At the DFT-PBEsol level, the (100) surface of Ta2Si in Pnma (16.8 Å film) shows a surface energy σ of 3.46 J/m².

According to HISS, the (10-10) surface plane of Al3ZnLa3Si2 in P-62m, hexagonal (12.5 Å thick) (remark: doubtful: it includes the strain energy of another functional's geometry) has a surface energy σ of 1.04 J/m².

At the DFT (r2SCAN) level, the (100) surface plane of ScGeSe in P4/nmm, tetragonal (11.0 Å thick) shows a surface energy σ of 1.07 J/m².

At the r²SCAN+rVV10 level, the (010) surface of Zr2CoNi in P21/m (8.0 Å film) shows a surface energy σ of 2.32 J/m².

According to hybrid DFT (HSE06), the (100) surface plane of Au4Pd3Y in Immm, orthorhombic (7.9 Å thick) (remark: doubtful: it includes the strain energy of another functional's geometry) has a surface energy σ of 1.28 J/m².

At the DFT-PBEsol level, the (110) surface plane of Al5Sc4Ba in P4/mmm, tetragonal (9.8 Å thick) shows a surface energy σ of 1.07 J/m².

According to MACE-MPA-0 (machine-learned potential), the (100) surface plane of Co2ErSi2 in I4/mmm, tetragonal (7.6 Å thick) has a surface energy σ of 2.05 J/m².

According to hybrid DFT (HSE06), the (100) surface plane of CoZrBC in P4/nmm, tetragonal (8.4 Å thick) (remark: doubtful: it includes the strain energy of another functional's geometry) has a surface energy σ of 3.02 J/m².

According to r²SCAN+SOC, the (11-20) surface plane of WRbCl6 in R-3m, rhombohedral (14.2 Å thick) (remark: doubtful: it includes the strain energy of another functional's geometry) has a surface energy σ of 0.06 J/m².

According to PET-OMAD-S (machine-learned potential), the (010) surface plane of Nb7Ta2 in C2/m, monoclinic (7.0 Å thick) has a surface energy σ of 2.19 J/m².

According to r²SCAN+SOC, the (110) surface of BaMgH4 in Cmcm (3.9 Å film) has a surface energy σ of 0.54 J/m².

According to DFT-PBEsol, the (100) surface plane of AlGa3InP5 in Imm2, orthorhombic (7.8 Å thick) has a surface energy σ of 0.84 J/m².